DFT results

full-Heusler Fe$_{2}$TiSi(110) slab, thickness t = 9.9 Å / r2SCAN+rVV10 / workfunction 4.49 eV
LaVO3 in R-3c / HSE06 (remark: not the ground state) / largest atomic spin magnetic moment 1.622 μB; vs observed: LaVO3 (distorted perovskite): ordered moment 1.3 μB (for V, 4.2 K, neutron diffraction)